| Crystal | Space group | Case | Theory | Remark | Result |
|---|---|---|---|---|---|
| reconstructed (101) surface of α-cristobalite SiO2 with NH2, with 2.5 HCl per nm² adsorbed | - | 1.63 nm² surface cell | r²SCAN+rVV10 | the surface is metastable, as it has a lower form | mean Bader charge before the modification (surface N bonded to 1 H of the added atoms) -1.60 e; mean Bader charge after the modification (surface N bonded to 1 H of the added atoms) -1.48 e |
| amorphous 1:4:1 indium-gallium-zinc oxide | - | O atom (bonded to 1 Ga and 2 Zn; 3.94 Å from the defect) at an O vacancy holding one H (charge +1; as H on metal; the missing O was bonded to 2 Ga and 1 Zn; nearest metals Ga at 1.9 Å, Ga at 1.9 Å, Zn at 2.3 Å, Zn at 3.6 Å and Zn at 3.7 Å) | r²SCAN | not checked against measurements; a learned potential made the glass; without the cell's charged background, about 0.2 eV higher per unit of positive charge; with the core hole its sign may differ | initial-state O 1s binding-energy shift (relative to its element's mean in the defect-free film) -0.57 eV; initial-state O 1s binding-energy shift (relative to the same atom without the defect) 0.09 eV |
| a free-standing (-111) film of 6 cation layers cut from monoclinic (P21/c) Hf0.5Zr0.5O2 | - | Hf and Zr in alternate planes, with 2 H2O taken up on each face, doped with 2 Y for Hf and 1 O vacancy per 44 Å² cell, dopants in the second cation layer at the face with the higher vacuum level before doping | LDA on r²SCAN+rVV10 geometries | not checked against measurements | solution energy (taking up bixbyite Y2O3 and giving off monoclinic HfO2) 0.433 eV per Y |
| excess Sn atom in non-crystalline Si4O5N2 | - | q = +2, ensemble mean over amorphous models, lowest-energy site in each | r²SCAN | a learned potential made the glass | Bader charge of Sn 1.35 e; net spin moment 0.0 μB |
| otherwise clean Si(001)-2×1, with its top layer of Ge | - | band of the rock of SiH2 bonded to two Ge (one mode per cell) at the reacting site before the step SiH2* → SiH* + H* (bridging neighbouring atoms of two dimers in one row (Ge and Ge)), cell area 2.4 nm² | r²SCAN+rVV10 | not checked against measurements | infrared intensity (per cell, field normal to the surface) 0.8 km/mol |
| W-for-Al substitution at the Al3Sc(111)‖bilayer-graphene coincidence interface | - | one solute atom per 0.87 nm², matched at 3:16 surface cells, rotated by 30°, graphene strained by 1.8% and 1.8% | r²SCAN+rVV10 | not checked against measurements; an idealized interface, with no sites tried inside the graphene | free-surface segregation energy from a substitutional site in bulk Al3Sc (negative if bound) (solute on the Al3Sc fracture surface) 0.15 eV |
| adsorbed HCOOH on Me-amd-precovered (3.1 nm⁻²) Ru(0001) | - | 1.59 nm² cell, Me-amd: N,N'-dimethylacetamidinate | r²SCAN+rVV10//rev-vdW-DF2 | the same calculation in rev-vdW-DF2 missed its lab check on clean surfaces; the clean surface's cell may differ in width; it binds differently on the clean surface | change in adsorption energy from the clean surface (positive if weaker) 0.44 eV |
| bare Cu(111) surface | - | intact adsorbed NEt3, coverage 1.14 × 10¹⁴ cm⁻² | r²SCAN on r²SCAN+rVV10 geometries | - | work function with the adsorbate 3.82 eV |
| clean α-Al2O3(1-102) surface | - | ordered monolayer of the alcohol C10H5F17O (R-OH → RO* + H*, R = 1H,1H,2H,2H-perfluorodecyl, H* on a surface anion) | optB88-vdW on rev-vdW-DF2 geometries | not checked against measurements; a small difference, which magnifies errors | reaction energy per added molecule (on going from 2.05 to 2.74 per nm², negative if favourable) -2.2 eV; reaction energy per added molecule (on going from 2.74 to 3.08 per nm², negative if favourable) -3.2 eV |
| amorphous In3GaZn2O8 with an amorphous HfO2 overlayer | - | Zn atom (bonded to 1 H at 1.79 Å and 3 O at 1.90 to 1.98 Å; bonded to the added H; 1.4 Å into the amorphous In3GaZn2O8 from the interface) at an O vacancy with added 2 H (charge +2; 0.4 Å into the amorphous In3GaZn2O8 from the interface) in a stack | PBEsol ΔSCF on HSE06 geometries | atoms' shifts narrowly missed their lab check; one small model of the interface | core-level Zn 2p binding-energy shift (relative to the mean line inside the amorphous In3GaZn2O8 without the defect) 0.76 eV; initial-state part of the Zn 2p shift (relative to the mean line inside the amorphous In3GaZn2O8 without the defect) 1.10 eV; final-state (screening) part of the Zn 2p shift (relative to the mean line inside the amorphous In3GaZn2O8 without the defect) -0.34 eV |
| cubic ZnTe | F-43m | hydrogen interstitial, charge -1, C2v symmetry, local vibrational mode: the 2nd highest of 4 | HSE06 at r²SCAN's lattice | - | harmonic wavenumber (64-site cell, one k-point) 1043 cm-1 |
| amorphous indium gallium oxide with an atomic In:Ga ratio of 1:1 | - | O atom (bonded to 1 In and 2 Ga; 2.97 Å from the defect) at an O vacancy holding one H (charge +1; as H on metal; the missing O was bonded to 1 In and 2 Ga; nearest metals Ga at 1.6 Å, In at 2.1 Å, Ga at 2.1 Å, In at 3.5 Å and Ga at 3.7 Å) | LAK on r²SCAN geometries | such values missed their lab check; a learned potential made the glass | quadrupole coupling C_Q of ¹⁷O 5.05 MHz |
| Ge(OH)F2-GeH3 + H2O2 reaction in water (Ge–Ge bond oxidation, Ge cluster model) | - | 3 additional explicit water molecules, 1 M etchant, stepwise oxidation | r²SCAN-D4/SMD//B3LYP-D4 | this method missed its lab check | Gibbs energy of the reactant complex relative to the separated reactants (25 °C) 21.8 kJ/mol; Gibbs energy of the first transition state relative to the separated reactants (Ge-O forms, Ge-Ge breaks and 2 H transfers, 25 °C) 62.5 kJ/mol; Gibbs energy of the first intermediate relative to the separated reactants (with the bond broken and nothing in its place, 25 °C) 32.5 kJ/mol; Gibbs energy of the second intermediate relative to the separated reactants (with the bond broken and nothing in its place, 25 °C) 30.9 kJ/mol; Gibbs energy of the third transition state relative to the separated reactants (Ge-O forms, O-O breaks and 3 H transfers, 25 °C) 73.3 kJ/mol; Gibbs energy of the product complex relative to the separated reactants (25 °C) -355.1 kJ/mol |
| hexagonal HfB2 | P6/mmm | substitutional platinum impurity at the hafnium site | RPBE on r²SCAN geometries | not checked against measurements; may not be converged with the cell's size | solution energy (against bulk Pt and bulk Hf) 5.33 eV |
| hexagonal close-packed Ti | - | vacancy-mediated palladium diffusion on the titanium sublattice, path: the lowest for long-range travel within one plane | RPBE | a rival form or path lies close; the same calculation in PBEsol missed its lab check | lowest principal value of the saddle's elastic dipole less the ground state's orientation average (positive if it expands the crystal) -2.1 eV; middle principal value of the saddle's elastic dipole less the ground state's orientation average (positive if it expands the crystal) 1.2 eV; highest principal value of the saddle's elastic dipole less the ground state's orientation average (positive if it expands the crystal) 4.8 eV |
| a-InGaZnO4 (6.9 OH/nm²) | - | surface Ga atom (bonded to 3 O, and to N of the adsorbate; 0.9 Å below the adsorbate-free surface's top heavy atom) beside reacted Hf(NEtMe)4 (turned into C12H33HfN4 (with H from the slab, on Ga and O)), coverage 0.43 × 10¹⁴ cm⁻² | HSE06 ΔSCF on r²SCAN+rVV10 geometries | its lab check passed, but had no case like this; one small patch, and a learned potential made the glass; the surface is metastable, as it has a lower form; its calibration, in a metal, may not carry over; other products may be lower | core-level Ga 2p3/2 binding energy (from the vacuum level of the adsorbate-free surface, calibrated to one measured line) 1122.05 eV |
| amorphous 5:1:6 indium-gallium-zinc oxide | - | In atom (bonded to 5 O and 1 H; to 5 O without the defect; 2.01 Å from the defect) at interstitial H (charge -1; as H on metal; nearest metals Zn at 1.6 Å, Zn at 1.9 Å, In at 2.0 Å, Zn at 2.2 Å and In at 3.4 Å) | r²SCAN | such values missed their lab check, which had only other elements; a learned potential made the glass; usually not the lowest form at this charge | quadrupole coupling C_Q of ¹¹⁵In 173 MHz; field-gradient asymmetry η 0.53 |
| hexagonal Os | P63/mmc | substitutional Be solute on the Os site at the (0001) deformation fault (I2) | PBEsol on r²SCAN geometries | not checked against measurements; the reference site may not be converged | segregation energy (on the site nearest the fault plane, negative if bound) -0.275 eV |
| undercoordinated In with one dangling bond, two bonds to P and one to O near the interface of Al2O3-capped, In-terminated InP(001) | - | 0.4 Å into the InP from interface 2, the lower cation-terminated (001) face of InP against Al2O3, total charge +1, reaction: In-H + H in a bond of the channel → bare In + H2 | HSE06 | one path at one site in one model; the bonds that change differ from those named; the reactants have a lower arrangement; not checked against measurements | energy of the initial state relative to the neutral dangling bond alone, H2 in the gas and a hole at the valence edge of InP -0.73 eV |
| fluorinated (111)-oriented bixbyite In2O3 surface with 3.4 μ-F per nm² | - | surface In atom (bonded to 5 O, and to Cl of the adsorbate; 1.6 Å below the adsorbate-free surface's top heavy atom) beside reacted HCl (split into Cl (on In) and H (on O)), coverage 0.56 × 10¹⁴ cm⁻² | r²SCAN ΔSCF on r²SCAN+rVV10 geometries | its lab check passed, but had no case like this; its calibration, in a metal, may not carry over; other products may be lower | core-level In 3d5/2 binding energy (from the vacuum level of the adsorbate-free surface, calibrated to one measured line) 450.72 eV |
| cubic GaSb | F-43m | missing gallium atom in the gallium-terminated core of the 90° Shockley partial, Burgers vector 1/6⟨112⟩, line along ⟨110⟩, glide plane (111), core structure: glide set, with the double-period reconstruction, one defect per 17.3 Å of line | dielectric-dependent r²SCAN hybrid on r²SCAN geometries | the same calculation in r2SCAN missed its lab check in Si; includes the potential of a charged line, which depends on the cell; an electronic state is unsure | binding energy to the dislocation (positive if they attract, Fermi level at mid-gap, charge +1 at the core and -3 in the bulk) 0.99 eV |
| MoOCl4(ads) → MoOCl3(ads) + Cl(ads) on Mo(321) at a CO precoverage of 7.2 nm⁻² | - | surface cell area 1.11 nm² | RPBE//rev-vdW-DF2 | the layer rearranges into a higher form than its reference, and a lower one may exist; it may split as it lands | activation barrier from the adsorbed reactant 0.48 eV |
| SiC | P63mc | Mg on Si's site at the Si core of the basal 90° Shockley partial, 4H polytype, Burgers vector 1/3⟨1-100⟩, line along ⟨11-20⟩, glide plane (0001), core structure: glide set, with the single-period reconstruction, one defect per 12.3 Å of line | dielectric-dependent r²SCAN hybrid on r²SCAN geometries | the same calculation in r2SCAN missed its lab check in Si; the clean core has a lower form, which was corrected for | binding energy to the dislocation (positive if they attract, Fermi level at mid-gap, charge 0 at the core and -2 in the bulk) 1.69 eV |
| monoclinic ZrO2 | - | substitutional vanadium impurity at the zirconium site, charge -2, spin 3/2, about C1 symmetry, nucleus: O with 2 Zr at 2.00 to 2.03 Å and 1 V at 2.09 Å, 2.09 Å from the atom with the most spin | PBEsol on HSE06 geometries | - | isotropic ¹⁷O hyperfine coupling a 1.83 MHz; axial ¹⁷O hyperfine coupling b (A∥ = a + 2b) 0.81 MHz; quadrupole coupling eQVzz/h of ¹⁷O -0.72 MHz; net spin on the atom (in its Voronoi cell) 0.034 electrons |